[r2SCAN] ilmenite-type ZnSnO3 (space group R-3), -1.5% biaxial strain in the (0001) plane: E_strained − E_unstrained = 6.162 meV/atom, mean in-plane normal stress in the tension-positive convention = -5.835 GPa
[PET-OMAD-S (machine-learned potential)] Ag5Cu3 (space group P4/mmm): Hill shear modulus = 40.41 GPa, VRH-averaged elastic modulus E = 109.6 GPa, C11 = 188.2 GPa, C12 = 83.29 GPa, C13 = 113.9 GPa, C33 = 142.8 GPa
[PBEsol] Ca3Se2Te (space group P-3m1): computed E_g^dir = 2.192 eV
[PET-OMat-S (machine-learned potential)] ordered Ge0.625Si0.375 (space group P-43m): lowest optical phonon frequency at Γ (imaginary shown as negative) = 89.32 cm⁻¹
[r2SCAN] Al5P2As3 (space group I-4m2): reciprocal of the direction-averaged inverse hole effective mass = 0.339 m_0
[MACE-MPA-0 (machine-learned potential)] Cd6S5Se (space group P-3m1): C44 = 30.66 GPa, ν_H = 0.311, longitudinal sound velocity v_l (polycrystalline) = 4.264 km s⁻¹, aggregate shear-wave velocity V_S = 2.234 km s⁻¹, θ_D^el = 268.3 K
[HSE06] TiPdZnAl (space group F-43m): C44 = 82.46 GPa, ν_H = 0.367
[PET-MAD-S 1.6 (machine-learned potential)] ordered Sn0.25Si0.75O2 (space group Cmmm): lattice thermal conductivity (κ_xx + κ_yy + κ_zz)/3 at 300 K = 22.81 W m⁻¹ K⁻¹, average lattice thermal conductivity of the isotopically pure crystal at 300 K = 23.56 W m⁻¹ K⁻¹
[r²SCAN+rVV10] TiSn2Se6 (space group C2/m), under biaxial strain of -3% in the (001) plane: N(E) within ~0.2 eV of E_F = 0.189 states/eV per atom
[HSE06] Co2ZnSn (space group Fm-3m), under biaxial strain of +2.4% in the (110) plane: magnetic moment per atom = 0.87 Bohr magnetons per atom
[PBEsol] WMoC (space group P-3m1): bulk modulus = 309 GPa
[vdW-DF2] Cs2K2NaLi3Te4 (space group Fmm2): electron effective mass = 0.24 m_0